With r2SCAN, we obtain for a Sr atom occupying a Ca lattice site in CaGa4 [I4/mmm, #139] (site fraction 1/9) a substitution energy of -0.3 eV.